Calculated properties

| formula | space group | case | method | remark | heat of formation [eV/atom] | experiment |
|---|---|---|---|---|---|---|
| rhombohedral IrCu₅Al | R3m, rhombohedral | - | GGA-PBEsol | - | 0.01 | - |
| C14 NbCo₂ | P6₃/mmc, hexagonal | - | SevenNet-l3i5 (machine-learned potential) | - | -0.18 | NbCo2 (Fd-3m): formation enthalpy = -13.7 kcal/mol, or -0.198 eV/atom (298 K) |
| hexagonal Ag₅Si | P6̄2m, hexagonal | - | r2SCAN meta-GGA | - | 0.14 | - |
| RhCo2Ru2Al5 | P4/mmm | - | HSE06 hybrid DFT | - | -0.79 | - |
| tetragonal Y₃ZnGa₂ | I4/mmm, tetragonal | ordering with I4/mmm symmetry, 67% of pairs unlike | MS-B86bl | doubtful: it includes the strain energy of another functional's geometry | -0.57 | - |
| monoclinic CuTa₂W₅ | Pm, monoclinic | - | MACE-MPA-0 (machine-learned potential) | - | 0.11 | - |
| hexagonal Hf₃Rh₂AuAl₃ | P6̄2m, hexagonal | - | DFT-LDA | doubtful: it includes the strain energy of another functional's geometry | -0.78 | - |
| orthorhombic PdCo₃B₂ | Fmm2, orthorhombic | - | r2SCAN meta-GGA | - | -0.06 | - |
| tetragonal Al₃Mo₂Cu | P4/mmm, tetragonal | - | HSE06 hybrid DFT | - | -0.09 | - |
| V5AuC2 | Immm | - | GGA-PBEsol | - | -0.39 | - |
| orthorhombic Mn₅Co₆Al | Cmmm, orthorhombic | - | GGA-PBEsol | - | -0.11 | - |
| trigonal CaCd₂AsSb | P3m1, trigonal | - | optPBE-vdW | - | -0.53 | - |
| hexagonal TiNi₅ | P6₃/mmc, hexagonal | - | optB86b-vdW | doubtful: it includes the strain energy of another functional's geometry | -0.20 | - |
| LaTeO | Cmce | - | r²SCAN+rVV10 | doubtful: it includes the strain energy of another functional's geometry | -2.67 | - |
| orthorhombic HfTa₂C | Cmmm, orthorhombic | - | SCAN | doubtful: it includes the strain energy of another functional's geometry | -0.47 | - |
| hexagonal Sc₅C₃N | P6₃mc, hexagonal | - | PET-MAD-S 1.6+D3(BJ) (machine-learned potential) | - | -0.86 | - |
| cubic Sr₂ZrTiO₆ | Fm3̄m, cubic | - | r²SCAN+rVV10 | - | -3.61 | - |
| Na2PtC6N6 | P-31m | - | DFT-LDA | doubtful: it includes the strain energy of another functional's geometry | 0.09 | - |
| trigonal AuAgBr₆ | P312, trigonal | - | r2SCAN meta-GGA | - | -0.25 | - |
| orthorhombic BaCuSn₂ | Cmcm, orthorhombic | - | PET-OMat-S (machine-learned potential) | - | -0.46 | - |
| MnCu2Ga | P4/mmm | - | r²SCAN-L | not the ground state; doubtful: it relaxed to a cell whose proportions differ from the given one's by over 8% | -0.07 | - |
| trigonal ZrSnPt₃Se₁₀ | P3m1, trigonal | - | r²SCAN+rVV10 | - | -0.67 | - |
| monoclinic YCuSe₂ | C2/m, monoclinic | - | DFT-LDA | doubtful: it includes the strain energy of another functional's geometry | -1.22 | - |
| tetragonal Sr₂SnGeP₄ | I4̄, tetragonal | - | MACE-MPA-0 (machine-learned potential) | - | -0.54 | - |